Simulation summary

With PBEsol, we obtain for W/Cu(100) (single adatom, 1.5% biaxial tensile strain) (remark: not checked against measurements; functionals disagree on its spin) a hopping diffusion barrier in the easiest direction of 0.879 eV and a barrier for exchange with a surface atom of 0.334 eV.

With PBEsol, we obtain for an isolated Cu adatom on Ru(0001) with 25% Pd in the top layer (remark: not checked against measurements; the added element's arrangement is assumed) a hopping diffusion barrier in the easiest direction of 0.322 eV.